Computed values

DFT (LDA) predicts that HfZrTaNb₂N₅ (Imm2, #44) has a near-Fermi-level density of states (DOS, window half-width ≈ 0.4 eV) of 0.372 states/eV per atom. DFT-PBEsol gives the Co(Fe) defect (next to 6 Al, 6 Cu and 2 Fe) in Fe₃Cu₃Al₂ (R3̄m, #166) (16.7% Co doping) a near-Fermi-level density of states (DOS, window half-width ≈ 0.4 eV) of 0.797 states/eV per atom, a spin polarisation near the Fermi level of -48.11 %, a total magnetic moment per cell of 11.47 Bohr magnetons and a largest on-site spin moment of 2.420 Bohr magnetons. PBE+D3(BJ) predicts that the Ti(Hf)⁰ defect (site 1 of 4) in Hf₄TiS₂Se₈ (P3m1, #156) (cell size N_atoms = 45) (remark: doubtful) has a near-Fermi-level density of states (DOS, window half-width ≈ 0.4 eV) of 0.175 states/eV per atom. DFT (LDA) gives Pt₇Au (Fm3̄m, #225) a near-Fermi-level density of states (DOS, window half-width ≈ 0.4 eV) of 1.246 states/eV per atom and a frequency of the highest optical mode at Γ in the computed cell of 209.6 cm⁻¹.